We ran r2SCAN meta-GGA on the (001) surface plane of monoclinic Ni3CdB2 (C2/m, No. 12) (slab: large) and found that its r²SCAN adsorption energy of H is -0.27 eV, its ΔE_ads(CH3) at the r²SCAN level is 0.80 eV and its r²SCAN adsorption energy difference ΔE_H − ΔE_CH3 is -1.07 eV.